Simulation summary

[HSE] Cd2SnSe3S in Cm, monoclinic, +1.2% axial strain in the [001] direction: lattice constant a = 8.673 Å, lattice constant b = 8.534 Å, lattice constant c = 7.073 Å, density = 4.895 g/cm³, mean distance to the nearest neighbour = 2.508 Å, shortest distance from Cd to its first shell of neighbours = 2.565 Å
[PET-OMat-S+D3(BJ) (machine-learned potential)] HfSn4S8Se2 in C2/m, monoclinic: shear modulus (Hill average) = 19.32 GPa, Young's modulus (Hill average) = 48.53 GPa, Poisson's ratio (Hill average) = 0.256
[DFT-LDA] TaNb2Ru8Co in Cm, monoclinic: calculated band gap = 0.0 eV
[rev-vdW-DF2] ZrV2Se4Te2 in P3m1, trigonal, FM spin arrangement: lattice constant a = 3.586 Å, lattice constant c = 18.66 Å, density = 6.108 g/cm³, mean distance to the nearest neighbour = 2.613 Å
[HSE] Ba2Sc2O5 in P4/mmm, tetragonal: volume = 16 Å³/atom
[HSE] CsPbI3 in Cmcm, orthorhombic: calculated smallest direct gap = 3.140 eV
[PET-OMat-S (machine-learned potential)] RuIrNi2Al4 in Pmm2: volume = 13 Å³/atom
[r²SCAN] FeAsP in P2/m, monoclinic: hole mass (harmonic mean over directions) = 0.570 m_e
[HSE06@PBE] HBr in I4mm: calculated smallest direct gap = 5.413 eV
[rev-vdW-DF2] Zr2SnS3Se3 in P3m1, trigonal: volume = 24 Å³/atom
[r²SCAN] CaCoRuGe2 in F222, orthorhombic, F222 configuration: density of states within about 0.4 eV of the Fermi level = 0.491 states/eV per atom, energy relative to the I-4m2 order = -6.795 meV/atom
[PET-MAD-S 1.6 (machine-learned potential)] WCu6Al5 in Cmmm (remark: without LO-TO splitting): highest zone-center phonon frequency = 401 cm-1
[r²SCAN] Zr2HfPdSi4 in Pm, monoclinic, +1.2% axial strain in the [100] direction: density of states within about 0.2 eV of the Fermi level = 0.463 states/eV per atom, energy relative to the unstrained cell = 1.008 meV/atom, uniaxial stress, positive in tension = 0.748 GPa
[PET-OMat-S (machine-learned potential)] Ge3Si3C4 in Imm2, orthorhombic: bulk modulus = 143 GPa
[r²SCAN] Li8SnPbO8 in Amm2: hole mass (harmonic mean over directions) = 1.611 m_e
[TASK] Sc4PSeS2 in P2/m, monoclinic: density of states within about 0.4 eV of the Fermi level = 0.429 states/eV per atom